With r2SCAN+D3(BJ), we obtain for a neutral Te vacancy (site 2 of 5) in Sb4SeTe5 (Cm) (30-atom cell, from the pure elements) a formation energy of 1.63 eV.
Calculations on a neutral Y-on-Ni antisite in YNi2GeP (I4mm) (25-atom cell, from the pure elements) with r2SCAN meta-GGA yield a formation energy of 2.66 eV.
With MACE-MPA-0 (machine-learned potential), we obtain for a neutral missing Ga atom (VGa) (site 3 of 6) in Ga$_2$NAs (Pm) (supercell size: 24 atoms, reference: pure elements) a formation energy of 1.45 eV.
With BEEF-vdW, we obtain for a neutral missing Nb atom (VNb) (8-fold site) in Ru$_5$Nb$_3$B$_2$ (P4/mbm) (supercell size: 40 atoms, reference: pure elements) (remark: doubtful: it includes the strain energy of another functional's geometry) a formation energy of 2.37 eV.
With SevenNet-0 (machine-learned potential), we obtain for a neutral Pt vacancy in ScPtPd2 (P4/mmm) (32-atom cell, from the pure elements) a formation energy of 1.87 eV.
Calculations on neutral antisite Al on the Ti sublattice (AlTi) in Al$_{16}$Ir$_7$Ti$_6$ (Fm$\bar{3}$m) (supercell size: 29 atoms, reference: pure elements) with r2SCAN meta-GGA yield a formation energy of -0.26 eV.
Calculations on a neutral Sn-on-Te antisite (site 7 of 8) in Sn2BiSb3Te8 (Cm) (42-atom cell, from the pure elements) with HSE06 hybrid DFT (remark: doubtful: it includes the strain energy of another functional's geometry) yield a formation energy of 1.60 eV.
With r2SCAN+D3(BJ)-ATM, we obtain for a neutral P vacancy (site 1 of 4) in In6P4AsSb (C2) (36-atom cell, from the pure elements) a formation energy of 2.75 eV.